Q: What does RPBE//r2SCAN+rVV10 give for the etch step (*O)3SiH + HF(g) + NH3(g) → (*O)2SiHF + *OH + NH3(g) (HF breaking the Si-O back bond, with NH3 as the proton's relay) on α-cristobalite SiO2(101) with 4.9 Si-H per nm² (1.63 nm² cell) (remark: r2SCAN+rVV10 missed its lab check on barriers; a higher saddle may lie on the way; the saddle covers only a later part of the step)?
A: The intrinsic activation barrier (referenced to the adsorbed reactants) is 0.79 eV and the ΔE‡ measured from the separated reactants is 0.45 eV.

Task: estimate the HSE06-D3(BJ)//r2SCAN+rVV10 result for the reaction NH3(g) → NH2* + H* (dissociative adsorption) at neighbouring atoms of two dimers in one row (bare Ge and bare Ge) on bare Si(001)-2×1 surface (2.36 nm² cell) (remark: r2SCAN+rVV10 missed its lab check on barriers; a state with two lone dangling bonds may have a lower, spin-polarized form; the adsorbed state is at another site).
Answer: transition-state energy relative to the adsorbed state 1.78 eV

Task: estimate the RPBE//r2SCAN+rVV10 result for the etch step (*Si)2(*SiH)SiH + HF(g) → (*Si)2(*SiH)SiF + H2(g) (HF replacing H) on Si(100)-(2×1), with one H on each dimer atom (1.18 nm² cell) (remark: r2SCAN+rVV10 missed its lab check on barriers).
Answer: ΔE‡ relative to the adsorbed state 1.33 eV, energy of the TS referenced to the separated reactants 1.37 eV, E_a,rev (from the adsorbed products) 2.20 eV and overall activation barrier including product desorption (maximum energy increase from any state to a subsequent one) 1.37 eV

Task: estimate the rev-vdW-DF2//r2SCAN+rVV10 result for the reaction N-H* + Hf(NMe2)4 → N-Hf(NMe2)3* + HNMe2 (first ligand exchange) on β-Si3N4(10-10), surface coverage 4.5 NH2 nm⁻² and 4.5 NH nm⁻² (1.32 nm² cell) (remark: r2SCAN+rVV10 missed its lab check on barriers).
Answer: transition-state energy relative to the adsorbed state 0.29 eV, apparent barrier referenced to separated reactants -0.57 eV, activation energy of the reverse reaction starting from the adsorbed products 0.74 eV and effective energy barrier including the desorption step (largest climb from any state to any later state) 0.73 eV

Q: What does optB88-vdW//r2SCAN+rVV10 give for the reaction O-H* + MoO2Cl2 → O-MoO2Cl* + HCl on OH-functionalized 4H-SiC(0001) with one group on each top-layer Si atom (0.98 nm² cell) (remark: r2SCAN+rVV10 missed its lab check on barriers; a higher saddle may lie on the way; a lower path may exist; on the hexagonally stacked one of this polytype's two terraces)?
A: The ΔE‡ (from the adsorbed state) is 0.74 eV and the transition-state energy referenced to the reactants at infinite separation is 0.26 eV.